First-principles data

| compound | system | method | remark | result |
|---|---|---|---|---|
| α-quartz SiO2(0001) with 9.7 geminal silanols per nm², after replacing 3.5 OH per nm² by F | reaction OH(surface) + 1/2 F2(g) → F(surface) + 1/2 O2(g) + 1/2 H2(g), 1.44 nm² cell | r2SCAN+rVV10 | not checked against measurements | mean energy change of the reaction on going from zero to this coverage -0.52 eV |
| initially bare (10-10) surface of AlN after replacing 6.5 N per nm² with 3 F each | reaction N(surface) + 3/2 F2(g) → 3 F(surface) + 1/2 N2(g), 0.93 nm² surface cell | rev-vdW-DF2//r2SCAN+rVV10 | not checked against measurements; a rebuilt layer, which a real surface needn't reach | mean energy change of the reaction on going from zero to this coverage -12.05 eV |
| initially unpassivated, dimerized silicon (100) in the buckled p(2×2) structure, after adsorbing 10.2 fluorine atoms per nm² | reaction F(g) → F(surface), 1.18 nm² surface cell | rev-vdW-DF2//r2SCAN+rVV10 | r2SCAN+rVV10 missed its lab check on metals; a rebuilt layer, which a real surface needn't reach | mean energy change of the reaction on going from zero to this coverage -5.58 eV |
| rearranged form of fluorinated rutile TiO2(110), with terminal F and bridging F, after replacing 1.7 O per nm² by 2 F each | reaction O(surface) + F2(g) → 2 F(surface) + 1/2 O2(g), 1.15 nm² surface cell | r2SCAN+rVV10 | not checked against measurements; a rebuilt layer, which a real surface needn't reach; sensitive to the slab's thickness | mean energy change of the reaction on going from zero to this coverage -4.26 eV |
| hydroxyl-covered β-Ga2O3(010) (5.8 bridging and 5.8 terminal OH/nm²) after OH-to-Br ligand exchange at 5.8 sites/nm² | reaction OH(surface) + 1/2 Br2(g) → Br(surface) + 1/2 O2(g) + 1/2 H2(g), 1.37 nm² surface cell | rev-vdW-DF2//r2SCAN+rVV10 | not checked against measurements | mean energy change of the reaction on going from zero to this coverage 1.54 eV |
| initially bare Ge(100), with buckled dimers (p(2×2)), after adsorbing 12.5 O per nm² | reaction O(g) → O(surface), 1.28 nm² cell | RPBE//r2SCAN+rVV10 | r2SCAN+rVV10 missed its lab check on metals; a rebuilt layer, which a real surface needn't reach | mean energy change of the reaction on going from zero to this coverage -5.21 eV |
| hydroxylated cubic bixbyite Y2O3(111) (initial bridging OH density 3.1 nm⁻²) at an adsorbed HF coverage of 2.1 nm⁻² | reaction HF(g) → HF(surface, split or whole), 1.94 nm² surface cell | rev-vdW-DF2//r2SCAN+rVV10 | not checked against measurements | mean energy change of the reaction on going from zero to this coverage -2.16 eV; mean energy change of the reaction on going from 1.0 nm⁻² to this coverage -2.17 eV |
| initially bare TiN(100), after replacing 11.2 N per nm² by O | reaction N(surface) + 1/2 O2(g) → O(surface) + 1/2 N2(g), 0.71 nm² cell | RPBE//r2SCAN+rVV10 | not checked against measurements; the slab may be too thin | mean energy change of the reaction on going from zero to this coverage -1.68 eV |
| initially clean InP(110) after adsorption of 10.9 H atoms per nm² | reaction 1/2 H2(g) → H(surface), 1.47 nm² surface cell | RPA@PBEsol//r2SCAN+rVV10 | r2SCAN+rVV10 missed its lab check on metals; a rebuilt layer, which a real surface needn't reach | mean energy change of the reaction on going from zero to this coverage 0.01 eV |
| monolayer MoS2 with 2.9 × 10¹⁴ cm⁻² of adsorbed hydrogen | reaction H(g) → H(surface), 1.40 nm² surface cell | rev-vdW-DF2//r2SCAN+rVV10 | not checked against measurements | mean energy change of the reaction on going from zero to this coverage -0.97 eV |
| initially clean RuAl(110) after adsorption of 8.0 S atoms per nm² | reaction 1/2 S2(g) → S(surface), 1.00 nm² surface cell | r2SCAN+rVV10 | this method missed its lab check; r2SCAN+rVV10's magnetism here may be an artefact | mean energy change of the reaction on going from zero to this coverage -2.85 eV; mean energy change of the reaction on going from 4.0 nm⁻² to this coverage -2.51 eV |
| initially clean GaAs(110) after adsorption of 11.8 Cl atoms per nm² | reaction HCl(g) → Cl(surface) + 1/2 H2(g), 1.35 nm² surface cell | r2SCAN+rVV10 | this method missed its lab check on metals; a rebuilt layer, which a real surface needn't reach | mean energy change of the reaction on going from zero to this coverage -0.68 eV |
| rutile SnO2 with 0.8 substitutions per nm² (2 Cl for one O) on its originally clean (110) facet | reaction O(surface) + Cl2(g) → 2 Cl(surface) + 1/2 O2(g), 1.29 nm² surface cell | rev-vdW-DF2//r2SCAN+rVV10 | not checked against measurements; sensitive to the slab's thickness | mean energy change of the reaction on going from zero to this coverage -1.29 eV |
| initially adsorbate-free monoclinic ZrO2(-111) after uptake of 10.5 HBr per nm² | reaction HBr(g) → HBr(surface, split or whole), 1.33 nm² surface cell | rev-vdW-DF2//r2SCAN+rVV10 | not checked against measurements; a rebuilt layer, which a real surface needn't reach | mean energy change of the reaction on going from zero to this coverage -0.84 eV; mean energy change of the reaction on going from 6.8 nm⁻² to this coverage -0.09 eV |
| surface formed by adsorbing 14.2 H per nm² on clean NiSi(010) (Miller indices in the Pnma cell whose shortest axis is b) | reaction H(g) → H(surface), 1.13 nm² surface cell | rev-vdW-DF2//r2SCAN+rVV10 | not checked against measurements; a rebuilt layer, which a real surface needn't reach; the starting surface has a lower form | mean energy change of the reaction on going from zero to this coverage -2.70 eV |
| Cu(111) slab, initially bare, with Cl surface coverage of 1.5 atoms per square nanometre | reaction 1/2 Cl2(g) → Cl(surface), 0.66 nm² surface cell | rev-vdW-DF2//r2SCAN+rVV10 | r2SCAN+rVV10 missed its lab check | mean energy change of the reaction on going from zero to this coverage -1.91 eV |
| Al(110) slab, initially bare, with O surface coverage of 17.8 atoms per square nanometre | reaction O(g) → O(surface), 0.90 nm² surface cell | rev-vdW-DF2//r2SCAN+rVV10 | r2SCAN+rVV10 missed its lab check; a rebuilt layer, which a real surface needn't reach | mean energy change of the reaction on going from zero to this coverage -7.95 eV |
| bare 2×1-reconstructed diamond(100), dimers symmetric, following oxygen adsorption to 15.8 × 10¹⁴ cm⁻² | reaction H2O(g) → O(surface) + H2(g), 1.01 nm² surface cell | HSE06//r2SCAN+rVV10 | r2SCAN+rVV10 missed its lab check on metals; a rebuilt layer, which a real surface needn't reach; r2SCAN+rVV10's magnetism here may be an artefact | mean energy change of the reaction on going from zero to this coverage -0.24 eV |
| F-substituted α-MoO3(010) (initially bare, 0.8 O replaced per nm², 2 F per replaced O) | reaction O(surface) + 2 HF(g) → 2 F(surface) + H2O(g), 1.29 nm² surface cell | RPBE//r2SCAN+rVV10 | not checked against measurements; the slab may be too thin | mean energy change of the reaction on going from zero to this coverage 0.14 eV |
| Rh(100) slab, initially bare, with O surface coverage of 3.5 atoms per square nanometre | reaction H2O(g) → O(surface) + H2(g), 1.15 nm² surface cell | r2SCAN+rVV10 | this method missed its lab check; its electronic state is in doubt | mean energy change of the reaction on going from zero to this coverage 0.15 eV |
| rearranged form of bare monoclinic HfO2(001), after replacing 0.9 O per nm² by S | reaction O(surface) + H2S(g) → S(surface) + H2O(g), 1.05 nm² surface cell | HSE06//r2SCAN+rVV10 | not checked against measurements | mean energy change of the reaction on going from zero to this coverage -0.30 eV |
| Ru(0001) slab, initially bare, with Br surface coverage of 1.3 atoms per square nanometre | reaction HBr(g) → Br(surface) + 1/2 H2(g), 0.76 nm² surface cell | r2SCAN+rVV10 | this method missed its lab check | mean energy change of the reaction on going from zero to this coverage -2.23 eV |
| hydroxylated MgO(111), with 13.1 bridging OH per nm², after replacing 13.1 OH per nm² by Cl | reaction OH(surface) + HCl(g) → Cl(surface) + H2O(g), 0.92 nm² cell | rev-vdW-DF2//r2SCAN+rVV10 | not checked against measurements; a rebuilt layer, which a real surface needn't reach | mean energy change of the reaction on going from zero to this coverage 0.28 eV; mean energy change of the reaction on going from 9.8 nm⁻² to this coverage 0.11 eV |
| (10-10)-oriented β-phase Si3N4 with 3 Cl in place of each of 3.0 N atoms per nm² of its originally bare surface | reaction N(surface) + 3/2 Cl2(g) → 3 Cl(surface) + 1/2 N2(g), 1.32 nm² surface cell | rev-vdW-DF2//r2SCAN+rVV10 | not checked against measurements; a rebuilt layer, which a real surface needn't reach; this coverage is unstable against its neighbours, or a lower structure was missed | mean energy change of the reaction on going from zero to this coverage -5.54 eV |
| initially bare Ir(111), after adsorbing 5.2 F per nm² | reaction HF(g) → F(surface) + 1/2 H2(g), 0.76 nm² cell | RPBE//r2SCAN+rVV10 | r2SCAN+rVV10 missed its lab check | mean energy change of the reaction on going from zero to this coverage 0.58 eV |
| Ag(111) slab, initially bare, with Cl surface coverage of 1.2 atoms per square nanometre | reaction HCl(g) → Cl(surface) + 1/2 H2(g), 0.86 nm² surface cell | RPBE//r2SCAN+rVV10 | r2SCAN+rVV10 missed its lab check | mean energy change of the reaction on going from zero to this coverage -0.28 eV |
| initially bare Mo(110), after adsorbing 7.2 Cl per nm² | reaction HCl(g) → Cl(surface) + 1/2 H2(g), 0.84 nm² cell | r2SCAN+rVV10 | this method missed its lab check | mean energy change of the reaction on going from zero to this coverage -2.18 eV |
| Pt(111) slab, initially bare, with Cl surface coverage of 11.2 atoms per square nanometre | reaction 1/2 Cl2(g) → Cl(surface), 0.80 nm² surface cell | rev-vdW-DF2//r2SCAN+rVV10 | r2SCAN+rVV10 missed its lab check; a rebuilt layer, which a real surface needn't reach; r2SCAN+rVV10's magnetism here may be an artefact | mean energy change of the reaction on going from zero to this coverage -1.13 eV; mean energy change of the reaction on going from 7.5 nm⁻² to this coverage -0.82 eV |
| initially bare CoSi2(111), ending in a Si-Co-Si trilayer, after adsorbing 24.6 F per nm² | reaction F(g) → F(surface), 1.10 nm² surface cell | rev-vdW-DF2//r2SCAN+rVV10 | not checked against measurements; a rebuilt layer, which a real surface needn't reach | mean energy change of the reaction on going from zero to this coverage -5.01 eV |
| hydroxylated α-Al2O3(0001) with 15.3 bridge-bonded OH per nm², in which 15.3 OH per nm² have been substituted by Cl | reaction OH(surface) + HCl(g) → Cl(surface) + H2O(g), 1.37 nm² surface cell | rev-vdW-DF2//r2SCAN+rVV10 | not checked against measurements; a rebuilt layer, which a real surface needn't reach | mean energy change of the reaction on going from zero to this coverage 0.52 eV; mean energy change of the reaction on going from 10.2 nm⁻² to this coverage 0.86 eV |
| Br-substituted bixbyite In2O3(111) (initially bare, 0.6 O nm⁻² replaced, 2 Br for each) | reaction O(surface) + 2 HBr(g) → 2 Br(surface) + H2O(g), 1.78 nm² surface cell | HSE06//r2SCAN+rVV10 | not checked against measurements | mean energy change of the reaction on going from zero to this coverage -3.29 eV |
| W(110) slab, initially bare, with F surface coverage of 4.7 atoms per square nanometre | reaction 1/2 F2(g) → F(surface), 0.85 nm² surface cell | rev-vdW-DF2//r2SCAN+rVV10 | r2SCAN+rVV10 missed its lab check | mean energy change of the reaction on going from zero to this coverage -3.91 eV; mean energy change of the reaction on going from 3.5 nm⁻² to this coverage -3.88 eV |